## Cu2NiWS6 (space group P63/mmc)
r2SCAN+rVV10 results
calculated density: 5.67 g/cm³
energy above the convex hull of competing phases: 171 meV atom⁻¹
cohesive energy (E_coh): 4.36 eV per atom
electronic density of states at the Fermi level N(E_F): 0.18 per eV per atom

## MgFe3Cu2Al4 (space group P4/mmm)
r2SCAN+rVV10 results
calculated density: 5.52 g/cm³
energy above the convex hull of competing phases: 57 meV atom⁻¹
cohesive energy (E_coh): 4.16 eV per atom
electronic density of states at the Fermi level N(E_F): 0.35 per eV per atom

## Cs2NiAs2 (space group Pmma, #51)
DFT-r2SCAN results
calculated density: 4.39 g/cm³
energy above the convex hull of competing phases: 42 meV atom⁻¹
cohesive energy (E_coh): 2.85 eV per atom

## CrBe4H4 (space group I4/mmm, #139)
DFT-PBEsol results
calculated density: 2.29 g/cm³
energy above the convex hull of competing phases: 231 meV atom⁻¹
electronic density of states at the Fermi level N(E_F): 0.03 per eV per atom

## Ta4SnAs5 (space group C2/m)
r2SCAN+rVV10 results
calculated density: 10.82 g/cm³
energy above the convex hull of competing phases: 44 meV atom⁻¹
cohesive energy (E_coh): 5.73 eV per atom
electronic density of states at the Fermi level N(E_F): 0.20 per eV per atom

## BaTa3Zn5 (space group P-3m1, #164)
DFT-r2SCAN results
calculated density: 8.94 g/cm³
energy above the convex hull of competing phases: 42 meV atom⁻¹
electronic density of states at the Fermi level N(E_F): 0.53 per eV per atom

## MgCd3S4 (space group I-42m)
DFT-r2SCAN results
calculated density: 4.12 g/cm³
energy above the convex hull of competing phases: 10 meV atom⁻¹
cohesive energy (E_coh): 3.11 eV per atom

## copper monotelluride (space group P4/nmm, #129), without spin polarization
r2SCAN+rVV10 results
calculated density: 7.00 g/cm³
cohesive energy (E_coh): 3.39 eV per atom
electronic density of states at the Fermi level N(E_F): 0.506 per eV per atom
lab value: CuTe (Pmmn): cohesive energy 578 kJ/mol (heats of formation); CuTe (orthorhombic, Pmmn): density 7.09 g/cm³ (298 K)